First-principles data

Formula, Method, Remark, Splitting to the next level [meV]
GaAs with 2×10¹⁶ cm⁻³ Mg at +0.6% strain, VASP (r²SCAN), the next with an even envelope, 14.4